* a-HfO2/a-SiO2 between TiN(001) electrodes with 1.7 extra O atoms per nm², N vacancy (in the electrode's outer plane against the amorphous HfO2; nearest its centre are Ti at 2.1 Å, Ti at 2.2 Å and Ti at 2.2 Å) in a stack: PBEsol on r2SCAN geometries (remark: atoms' shifts narrowly missed their lab check; one small model of the interface; the stack has a lower, rebuilt form) defect-induced N 1s BE shift without final-state effects (one atom 2.9 Å from the defect center, higher signed value of the 2 site types there) 0.06 eV, change in O 1s binding energy on introducing the defect (initial-state model, 2-atom average at 3.0 Å from the defect centre) 0.12 eV, defect-induced initial-state N 1s binding-energy shift averaged over 2 atoms 3.0 Å from the defect center (lower-valued of 2 site types at that distance) -0.01 eV, defect-induced initial-state N 1s binding-energy shift averaged over 2 atoms 3.0 Å from the defect center (higher-valued of 2 site types at that distance) 0.08 eV, initial-state contribution to the defect-induced O 1s binding-energy shift of an atom 3.1 Å from the defect's center 0.11 eV
* Si3N4 on the polar faces of GaN, N dangling bond (backed by two Si) (charge +1; 3.6 Å into the amorphous Si3N4 from the interface at the Ga face (0001) of GaN; nearest its centre are N at 0.0 Å, N at 1.6 Å and Si at 1.7 Å) in a stack: PBEsol on HSE06 geometries (remark: atoms' shifts narrowly missed their lab check; one small model of the interface) initial-state contribution to the defect-induced N 1s binding-energy shift of an atom 0.0 Å from the defect's center 1.96 eV, initial-state contribution to the defect-induced N 1s binding-energy shift of an atom 1.6 Å from the defect's center 3.14 eV, initial-state contribution to the defect-induced Si 2p binding-energy shift of an atom 1.7 Å from the defect's center 0.82 eV, initial-state contribution to the defect-induced Si 2p binding-energy shift of an atom 1.8 Å from the defect's center 1.01 eV, initial-state contribution to the defect-induced N 1s binding-energy shift of an atom 2.7 Å from the defect's center 0.68 eV, initial-state contribution to the defect-induced N 1s binding-energy shift of an atom 2.8 Å from the defect's center 0.61 eV
* nitrided 4H-SiC/SiO2 stack with (0001) and (000-1) interfaces, interstitial H (charge -1; 0.2 Å into the amorphous SiO2 from the interface at the C face (000-1) of 4H-SiC; nearest its centre are H at 0.0 Å, C at 1.1 Å and O at 2.2 Å) in a stack: PBEsol on HSE06 geometries (remark: atoms' shifts narrowly missed their lab check; one small model of the interface; atoms move off their sites) initial-state contribution to the defect-induced N 1s binding-energy shift of an atom 2.9 Å from the defect's center -0.45 eV, initial-state contribution to the defect-induced N 1s binding-energy shift of an atom 3.0 Å from the defect's center -0.42 eV, initial-state contribution to the defect-induced O 1s binding-energy shift of an atom 3.1 Å from the defect's center -0.16 eV, initial-state contribution to the defect-induced O 1s binding-energy shift of an atom 3.2 Å from the defect's center -0.44 eV, initial-state contribution to the defect-induced N 1s binding-energy shift of an atom 3.3 Å from the defect's center -0.34 eV, initial-state contribution to the defect-induced C 1s binding-energy shift of an atom 3.4 Å from the defect's center -0.42 eV
* TiN(001)/a-HfO2/TiN(001) MIM structure, interstitial O (1.9 Å into the amorphous HfO2 from the electrode's outer plane; nearest its centre are O at 0.0 Å, Hf at 2.0 Å and Ti at 2.0 Å) in a stack: PBEsol on r2SCAN geometries (remark: atoms' shifts narrowly missed their lab check; one small model of the interface; the stack has a lower, rebuilt form; includes a wider rearrangement of the stack; atoms move off their sites) defect-induced N 1s BE shift without final-state effects (one atom 2.8 Å from the defect center, higher signed value of the 2 site types there) -0.09 eV, initial-state ΔBE(O 1s) due to the defect (single atom, lower ΔBE of 2 site types 3.0 Å from defect center) -0.28 eV, defect-induced O 1s BE shift without final-state effects (one atom 3.0 Å from the defect center, higher signed value of the 2 site types there) -0.08 eV, initial-state contribution to the defect-induced N 1s binding-energy shift of an atom 3.0 Å from the defect's center 0.03 eV, initial-state contribution to the defect-induced O 1s binding-energy shift of an atom 3.1 Å from the defect's center -0.20 eV, initial-state contribution to the defect-induced O 1s binding-energy shift of an atom 3.3 Å from the defect's center -0.23 eV